## Al in Fm-3m, La migration by the vacancy mechanism, on Al's site, paired with a vacancy of Al
DFT (r2SCAN) results
transition-state lanthanum magnetic moment: 0 Bohr magnetons
relaxation volume ΔV_rel at the transition state: 24.7 Å^3
nearest lanthanum-aluminum distance at the transition state: 2.94 angstrom